At the ωB97X-D3(BJ) level, the transition structure for formation of SiH2(OCH3)2 and AlH2(CH3O) via gas-phase ligand exchange of SiH(OCH3)3 with AlH3 (S = 0 pathway) shows a Si-O distance (breaking bond) of 2.39 Å, a Si-O Mayer bond order (breaking bond) of 0.20, a Al-H distance (breaking bond) of 1.82 Å, a Al-H Mayer bond order (breaking bond) of 0.30, a Si-H distance (forming bond) of 1.55 Å and a Si-H Mayer bond order (forming bond) of 0.64. According to r2SCAN+rVV10, the reaction Si-H* + InMe3 → Si-InMe2* + CH4 (ligand exchange on a hydrogen-ended surface) on 4H-SiC(0001), with one H on each top Si atom (0.98 nm² surface cell) (remark: on the hexagonally stacked one of this polytype's two terraces) has a highest occupied level of the slab (before the step, relative to vacuum) of -6.13 eV, a lowest unoccupied level of the slab (before the step, relative to vacuum) of -3.29 eV and a change in the cell's outward dipole (at the transition state, from the surface before the step) of 0.28 e Å. At the r2SCAN+rVV10//rev-vdW-DF2 level, CH2C(C)NCCHN adsorbed on Co/Si-terminated CoSi2(110) (remark: the same calculation in rev-vdW-DF2 missed its lab check) shows a formation energy (against CH4(g), NH3(g) and H2(g)) of 8.25 eV. At the rev-vdW-DF2//r2SCAN+rVV10 level, the reaction Hf(dmae)* + F* + Hdmae(g) → Hf(dmae)2* + HF(g) (dmae = 2-dimethylaminoethoxide) at a top Hf atom (originally bonded to 6 F; already out on the surface, 6.3 Å from its lattice site) on fluorinated (-111) facet of m-HfO2 carrying 18.3 F per square nanometre (on a reconstructed surface, cell area 1.31 nm²) (remark: not checked against measurements; includes a rearrangement of the surface; the last uptake includes an O atom's return to its site; the surface has many rebuilt forms, and lower ones may exist; the surface is metastable, as it has a lower form) shows a reaction energy of the ligand's uptake of -0.81 eV.